Compound  Space group  System  Theory  Remark  Result
6-fold site of α-AlF3(01-12)  -  reaction AlI2* + F* + HI(g) → AlI3* + HF(g) at a top Al atom (originally bonded to 6 F), 1.92 nm² cell  HSE06-D3(BJ)//r²SCAN+rVV10  not checked against measurements; a state may be metastable  reaction energy of the ligand's uptake 1.82 eV
PH3 adsorbed on bare TaC(100)  -  coverage 0.78 per nm², intact  vdW-DF2  the same calculation in r2SCAN+rVV10 missed its lab check  adsorption energy (negative if bound) -0.69 eV
wurtzite GaN  P63mc  N-Sc pair (N_i–Sc_Ga), charge -1, atom: Sc with 5 N at 1.99 to 2.12 Å, part of the defect  HSE06 ΔSCF on r²SCAN geometries  such values missed their lab check, which had only other elements  core-level Sc 2p binding-energy shift (relative to Sc on Ga's site at charge 0) -1.35 eV
a shorted capacitor of polar (Pca21) Hf0.5Zr0.5O2 (111) between Pt(111) electrodes  -  6 cation planes thick, ordered alloy, fcc Pt strained to fit the film, abrupt single-domain model, polarization counted from cubic fluorite, polarized from bottom to top, with one O vacancy just under cation plane 3 from the bottom (by its place in the cubic fluorite), on a site that is fourfold in the bulk, one per 45 Å², neutral cell  r²SCAN+rVV10  not checked against measurements; an electrode reconstructed  distance from the emptied site to the nearest Zr (after relaxation) 2.32 Å; distance from the emptied site to the nearest O (after relaxation) 2.05 Å; distance from the emptied site to the nearest Hf (after relaxation) 2.16 Å
β-PbF2(111)  -  reaction Pb* + 2 F* + TMEDA(g) → Pb vacancy + PbF2(TMEDA)(g) (TMEDA = tetramethylethylenediamine) at a top Pb atom (originally bonded to 7 F), 1.35 nm² cell  RPBE//r²SCAN+rVV10  not checked against measurements; the vacancy's form may be peculiar to r2SCAN+rVV10  overall reaction energy per atom removed 2.22 eV
MoP  P-6m2  Ag migration by the vacancy mechanism, on P's site, paired with a vacancy of P  r2SCAN  -  Bader charge of Ag (at the transition state) -0.45 e; magnetic moment of Ag (at the transition state) 0 μB; relaxation volume (at the transition state) 3.8 Å³; shortest Ag-Mo distance (at the transition state) 2.59 Å; shortest Ag-P distance (at the transition state) 3.12 Å
bare W(110)  -  one impact of a neutral 25 eV Ne atom, incident along the normal, aimed at a point 0.1 Å from the highest W atom, on a line that passes 0.10 Å from W at the top and 1.48 Å from W 2.1 Å below the top, slab at 0 K, at the moment of the greatest force on the projectile  r²SCAN+rVV10 on r²SCAN geometries  not checked against measurements; one trajectory, not a mean  potential energy (relative to the slab at rest and the projectile far away) 22.62 eV
homogeneous gas reaction Sn(CH3)4 + Br → Sn(CH2)(CH3)3 + HBr (abstraction by Br)  -  -  PBE0-D3(BJ)//ωB97X-D3(BJ)  -  reaction enthalpy at 298 K 58.8 kJ/mol
single Nb adatom on uncoated InP(110)  -  -  HSE06+D3(BJ)//r²SCAN+rVV10  the same calculation in r2SCAN+rVV10 missed its lab check on metal adatoms; the adatom is metastable, as it's lower once it enters or rearranges the surface; it lies within the top layers, so is no ordinary adatom  adsorption energy from the free atom (negative if bound) -3.696 eV
hexagonal Ti  P63/mmc  La substituting for Ti at the unstable stacking fault for 1/3[-12-10] slip on (10-10)  PBEsol on r²SCAN geometries  not checked against measurements  segregation energy (on the site nearest the fault plane, negative if bound) -0.481 eV; segregation energy (on the lowest site near the fault, negative if bound) -0.491 eV
C on Ga's site with added H near the interface of Al2O3 on GaN(0001)  -  3.3 Å into the GaN from interface 1, the Ga face, (0001), of GaN against Al2O3  HSE06  one site in one model; not checked against measurements  binding energy (positive if bound) relative to interstitial H 5.1 Å into the GaN (Fermi level at the CBM of GaN) 2.93 eV
an N dangling bond (backed by three Ga) near the interface of SiO2 on the polar faces of GaN  -  0.9 Å into the GaN from interface 2, the N face, (000-1), of GaN against SiO2, total charge 0, reaction: N-H + H′2 → N-H′ + HH′  RPBE  one path at one site in one model; not checked against measurements  forward barrier 2.64 eV; reverse barrier 2.64 eV; reaction energy (final less initial state) 0.00 eV
cubic Al4AsSb3  P-43m  Re substitutional on Al, an ordered alloy  r²SCAN+rVV10  -  Bader charge of the Re atom (defect charge +2) 0.22 e; Bader charge of the Re atom (defect charge 0) 0.11 e; Bader charge of the Re atom (defect charge -1) 0.03 e
V at the Cu(111)/TiN(111) coincidence interface with N-terminated TiN  -  one solute atom per 0.66 nm², matched at 4:3 surface cells, rotated by 30°, TiN strained by -2.4% and -2.4%  r2SCAN  not checked against measurements; an idealized interface, with no sites tried inside the TiN; the two sides sheared, so it depends on the coverage  free-surface segregation energy from a substitutional site in bulk Cu (negative if bound) (solute on the Cu fracture surface) 0.00 eV
N2O(ad) → NO(ad) + N(ad) on EtCp/Ir(111) (EtCp precoverage 1.9 × 10¹⁴ cm⁻²)  -  1.61 nm² cell  r²SCAN+rVV10//rev-vdW-DF2  the same calculation in rev-vdW-DF2 missed its lab check on clean surfaces' barriers  activation barrier from the adsorbed reactant 0.72 eV; energy of the transition state relative to the gas-phase reactant -0.33 eV
SiI3N(CH3)2 adsorbed on Si-terminated HfSi(210) (axes b < c < a)  -  -  RPBE//rev-vdW-DF2  the same calculation in rev-vdW-DF2 missed its lab check; an adsorbate has partly split; some starts fell apart, so it may be short-lived  adsorption energy (negative if bound) -0.78 eV; formation energy (against CH4(g), NH3(g), SiH4(g), HI(g) and H2(g)) -0.57 eV